monoclinic hafnia [P2_1/c], W_Hf defect, net spin 2 μB at charge 0 and 3 μB at charge -1 by HISS (remark: a lower electronic state was found; the host also self-traps holes; such values missed their lab check) -> PL FWHM (0 K, hole capture, initial charge -1) 0.51 eV
4H-silicon carbide [P6_3mc], v_Si–v_Si, on the hexagonal site of Si and the quasi-cubic site of Si, net spin 6 μB at charge -2 and 5 μB at charge -3, in a metastable form at charge -2 and -3 by DD-r2SCAN (remark: the same atoms are lower as another defect; the pair isn't bound at some charges; such values missed their lab check) -> PL FWHM (0 K, hole capture, initial charge -3) 0.38 eV
diamond-cubic germanium [Fd-3m], Se_Ge defect, net spin 1 μB at charge +1 and 0 μB at charge 0 by r2SCAN (remark: depends on the cell's size; such values missed their lab check) -> photoluminescence linewidth at 0 K for recombination of a conduction-band electron with the defect in charge state +1 0.02 eV, PL FWHM (0 K, hole capture, initial charge 0) 0.03 eV
c-silicon, Sn_Si–S_Si, net spin 1 μB at charge +1 and 0 μB at charge 0 by r2SCAN (remark: such values missed their lab check) -> photoluminescence linewidth at 0 K for recombination of a conduction-band electron with the defect in charge state +1 0.05 eV, PL FWHM (0 K, hole capture, initial charge 0) 0.05 eV
wurtzite GaN [P63mc], Si on Ga's site next to a vacancy of N, net spin 1 μB at charge +3 and 0 μB at charge +2, in a metastable form at charge +2 by HSE06 (remark: one charge is never the lowest (negative U); the pair isn't bound at some charges; such values missed their lab check) -> photoluminescence linewidth at 0 K for recombination of a conduction-band electron with the defect in charge state +3 0.42 eV
beta-Si3N4 [P63/m], P on N's site, on the N site with 3 Si neighbours at a mean 1.73 Å, net spin 0 μB at charge +2 and 1 μB at charge +1 by DD-r2SCAN (remark: one charge is never the lowest (negative U); such values missed their lab check) -> photoluminescence linewidth at 0 K for recombination of a conduction-band electron with the defect in charge state +2 0.64 eV
alpha-quartz silicon dioxide [P3_221], Cr_Si defect, net spin 1 μB at charge +1 and 2 μB at charge 0 by DD-r2SCAN (remark: such values missed their lab check) -> photoluminescence linewidth at 0 K for recombination of a conduction-band electron with the defect in charge state +1 0.74 eV, PL FWHM (0 K, hole capture, initial charge 0) 0.70 eV
monoclinic ZrO2 [P21/c], vacancy of O, on the O site with 4 Zr neighbours at a mean 2.21 Å, net spin 0 μB at charge 0 and 1 μB at charge -1 by r2SCAN (remark: the host also self-traps holes; such values missed their lab check) -> PL FWHM (0 K, hole capture, initial charge -1) 0.46 eV